HSE06 on r2SCAN geometries run on GaSb in F-43m, S on Sb's site at the Sb core of the 90° Shockley partial, Burgers vector 1/6⟨112⟩, line along ⟨110⟩, glide plane (111), core structure: glide set, with the double-period reconstruction, one defect per 17.3 Å of line (remark: not checked against measurements; an electronic state is unsure) finished: most stable charge state at the dislocation core with the Fermi level at mid-gap = -1 e, lowest-formation-energy charge state in the bulk crystal, EF at midgap = 1 e